First-principles data

InGaZnO4 with an amorphous structure, O atom (bonded to 1 In, 1 Ga and 2 Zn; 3.03 Å from the defect) at an O vacancy (charge 0; the missing O was bonded to 1 In and 3 Zn; nearest metals Zn at 1.6 Å, Zn at 1.8 Å, In at 1.9 Å, Zn at 2.5 Å and Ga at 3.3 Å)
functional: r²SCAN
remark: such values missed their lab check; a learned potential made the glass
¹⁷O NMR quadrupolar coupling parameter C_Q: 3.20 MHz
quadrupolar asymmetry: 0.15